Calculated properties

When the reaction Si-H + HCl → Si-Cl + H2 of one molecule with one Si-H bond in hydrogenated amorphous silicon carbon nitride (SiCN:H) with 39 at.% H (model composition Si₃₆N₂₂C₂₈H₅₄) (at one 1.49 Å bond picked as typical, with the attacked Si bonded to 1 H, 2 N and 1 C, and the leaving H to 1 Si, at the transition state) is calculated with r²SCAN+rVV10 (remark: the glass is a bond-switching model), the net atomic charge on the attacked Si (Bader) is 2.84 e, the Bader charge on the leaving H atom is -0.18 e, the net Bader charge on the reacting molecule's Cl is -0.71 e and the net Bader charge on the transferring H is 0.12 e.
We ran r²SCAN+rVV10 on the reaction Si-CH3 + HF → Si-F + CH4 of one molecule with one Si-CH3 bond in amorphous SiC:H dielectric whose H atomic fraction is 42% (represented by Si₄₀C₄₄H₆₀) (at one 1.85 Å bond picked for a low transition state, with the attacked Si bonded to 4 C, and the leaving C to 3 H and 1 Si at angles of 105°, 111° and 116° to the bond, with the molecule beside it, before it reacts) (remark: the glass is a bond-switching model) and found that its net atomic charge on the attacked Si (Bader) is 2.78 e, its Bader charge on the leaving C atom is -0.77 e, its net Bader charge on the reacting molecule's F is -0.79 e and its net Bader charge on the transferring H is 0.71 e.
We ran r²SCAN+rVV10 on the reaction Si-H + H2S → Si-SH + H2 of one molecule with one Si-H bond in hydrogenated amorphous silicon nitride (a-SiN:H, 20 at.% H, Si₄₄N₆₂H₂₆ supercell) (at one 1.48 Å bond picked as typical, with the attacked Si bonded to 2 H and 2 N, and the leaving H to 1 Si, before the molecule comes) (remark: the glass is a bond-switching model) and found that its net atomic charge on the attacked Si (Bader) is 2.86 e and its Bader charge on the leaving H atom is -0.66 e.
We ran r²SCAN+rVV10 on the reaction Si-CH3 + H2O → Si-OH + CH4 of one molecule with one Si-CH3 bond in methyl-terminated OSG (SiCOH) with Me/Si ≈ 0.67 (Si₂₇C₁₈O₄₅H₅₄ cell) (at one 1.84 Å bond picked for a low product, with the attacked Si bonded to 3 O and 1 C, and the leaving C to 3 H and 1 Si at angles of 107°, 112° and 113° to the bond, in the product) (remark: the glass is a bond-switching model) and found that its net atomic charge on the attacked Si (Bader) is 3.26 e and its net Bader charge on the reacting molecule's O is -1.46 e.
When the reaction Si-O + HF → Si-F + H-O of one molecule with one Si-O bond in SiO₂ (amorphous, low density) (at one 1.61 Å bond picked for a low transition state, with the attacked Si bonded to 4 O, and the leaving O to 2 Si at an angle of 125° to the bond, with the molecule beside it, before it reacts) is calculated with r²SCAN+rVV10 (remark: the glass is a bond-switching model), the net atomic charge on the attacked Si (Bader) is 3.25 e, the Bader charge on the leaving O atom is -1.62 e, the net Bader charge on the reacting molecule's F is -0.77 e and the net Bader charge on the transferring H is 0.74 e.
When the reaction Si-F + HBr → Si-Br + HF of one molecule with one Si-F bond in 7 at.% F-doped silica glass (SiOF) modeled as Si₃₆F₈O₆₈ (at one 1.58 Å bond picked as typical, with the attacked Si bonded to F at 1.58, O at 1.60, O at 1.62 and O at 1.62 Å, and the leaving F to 1 Si, in the product) is calculated with r²SCAN+rVV10 (remark: the glass is a bond-switching model), the net atomic charge on the attacked Si (Bader) is 3.15 e and the net Bader charge on the reacting molecule's Br is -0.69 e.